Simulation summary

## quartz (SiO₂) (space group P3₂21, no. 154), Mg substituting for Si (MgSi), spin state with total moment 0 μB for defect charge 0 and 1 μB for defect charge -1
HISS results
remark: it has rearranged away from the named sites; this method missed its lab check
(0/1-) CTL above the VBM: 2.77 eV
(0/1-) CTL below the CBM: 6.20 eV

## cubic Sc2O3 (space group Ia-3), La on Sc's site, on the 8a site with 6 O neighbours at a mean 2.12 Å
DD-RSH-CAM results
remark: less sure for a partly filled d or f shell; the host's gap may be too wide
(1+/0) CTL above the VBM: 1.41 eV
(1+/0) CTL below the CBM: 5.87 eV

## interstitial selenium within the layer of free-standing single-layer 2H-WSe₂
r2SCAN+rVV10 results
remark: the same atoms are lower as another defect; such values missed their lab check
(2+/1+) CTL above the VBM: -0.30 eV
(2+/1+) CTL below the CBM: 2.00 eV
CTL (+2/+1) w.r.t. vacuum: -5.65 eV
(1+/0) CTL above the VBM: 0.58 eV
(1+/0) CTL below the CBM: 1.12 eV
CTL (+1/0) w.r.t. vacuum: -4.76 eV

## rutile SnO₂, Sr substituting for Sn (SrSn)
DD-RSH-CAM results
remark: the host's gap may be too wide
(1-/2-) CTL above the VBM: 2.41 eV
(1-/2-) CTL below the CBM: 1.73 eV

## W on Mo's site beside a vacancy of Te in free-standing monolayer 2H-MoTe2
r2SCAN+rVV10 with spin–orbit coupling results
remark: such values missed their lab check
(1+/0) CTL above the VBM: -0.55 eV
(1+/0) CTL below the CBM: 1.59 eV
CTL (+1/0) w.r.t. vacuum: -5.50 eV
(0/1-) CTL above the VBM: 0.88 eV
(0/1-) CTL below the CBM: 0.16 eV
CTL (0/-1) w.r.t. vacuum: -4.06 eV

## P on Se's site in free-standing monolayer SnSe (puckered)
HSE results
remark: depends on the cell's size; such values missed their lab check
(1+/0) CTL above the VBM: 0.25 eV
(1+/0) CTL below the CBM: 1.35 eV
CTL (+1/0) w.r.t. vacuum: -4.52 eV

## α-Al₂O₃ (space group R-3c, no. 167), Pd at an interstitial site (Pdᵢ)
r2SCAN with HSE06 band edges results
remark: a lower state may be missing; less sure for a partly filled d or f shell; the host's gap may be too narrow
(1+/0) CTL above the VBM: 4.26 eV
(1+/0) CTL below the CBM: 3.85 eV
(0/2-) CTL above the VBM: 7.00 eV
(0/2-) CTL below the CBM: 1.11 eV

## 4H-SiC (space group P63mc), B on C's site, in its lowest form at each charge
HSE results
remark: not checked against measurements
(1+/0) CTL above the VBM: 0.18 eV
∂(ε(+1/0) − E_VBM)/∂P: 1 meV/GPa
pressure dependence of the (+1/0) level depth below EC, d(EC − ET)/dP: 2 meV/GPa

## InAl₇N₈ (space group Cm, no. 8), Gd substituting for Al (GdAl), ordered alloy, Wyckoff position 2a, coordinated by 4 N at an average distance of 1.91 Å
DD-RSH-CAM results
remark: 4f levels left out
(1+/0) CTL above the VBM: 0.62 eV
(1+/0) CTL below the CBM: 4.60 eV

## a-Ga-Zn-O (Ga:Zn = 2:1) containing an O_i defect, site hosting a peroxo group at defect charge 0, one O having Ga neighbors at 1.94 and 1.96 Å, its partner Ga at 1.89 Å and Zn at 2.33 Å
HSE results
remark: a learned potential made the glass; not checked against measurements, and a related check on crystals missed; one site in one model
(0/2-) CTL above the VBM: 1.19 eV

## bixbyite In2O3 (space group Ia-3), Cu on In's site, on the In site with 6 O neighbours at a mean 2.18 Å, net spin 2 μB at charge 0 and 1 μB at charge -1, in a metastable form at charge -1
DD-r2SCAN results
(0/1-) CTL above the VBM: 2.20 eV
(0/1-) CTL below the CBM: 1.32 eV

## ScAl₇N₈ (space group Cm, no. 8), B substituting for N (BN), ordered alloy, Wyckoff position 2a, coordinated by 4 Al at an average distance of 1.94 Å
G₀W₀@r2SCAN + r2SCAN relaxation energies results
remark: the host's gap may be too narrow; not converged with the cell's size; not checked against measurements
(1-/2-) CTL above the VBM: 3.74 eV

## trigonal YOF, Zn at an interstitial site (Znᵢ)
DD-RSH-CAM results
remark: a lower state may be missing; the host's gap may be too wide; this method missed its lab check
(2+/0) CTL above the VBM: 6.06 eV
(2+/0) CTL below the CBM: 2.47 eV

## monoclinic HfO₂ (space group P2₁/c, no. 14), C substituting for O (CO), O site type: 4 × Hf at mean 2.20 Å, spin polarization 1 μB at q = -1 and 0 μB at q = -2
r²SCAN results
remark: one charge is never the lowest (negative U); this method missed its lab check
(1-/2-) CTL above the VBM: 2.27 eV
(1-/2-) CTL below the CBM: 2.32 eV

## cubic BP, Ti at an interstitial site (Tiᵢ)
r2SCAN with HSE06 band edges results
remark: a lower state may be missing; less sure for a partly filled d or f shell
(2+/1+) CTL above the VBM: 0.42 eV
(2+/1+) CTL below the CBM: 1.54 eV
(1+/0) CTL above the VBM: 1.35 eV
(1+/0) CTL below the CBM: 0.61 eV
(0/1-) CTL above the VBM: 1.74 eV
(0/1-) CTL below the CBM: 0.22 eV

## c-BAs, As-on-B antisite (AsB), ground-state configuration in each charge state
DD-r2SCAN results
remark: not checked against measurements
(1+/0) CTL above the VBM: 1.26 eV
∂(ε(+1/0) − E_VBM)/∂P: 1 meV/GPa
pressure dependence of the (+1/0) level depth below EC, d(EC − ET)/dP: -8 meV/GPa